Calculated properties

With G0W0@ωB97X-D3(BJ)//ωB97X-D3(BJ), we obtain for gaseous AsHBr2 (name: dibromoarsine) a binding energy of occupied level 7 (counted from the highest, with levels of like energy grouped) of 19.9 eV.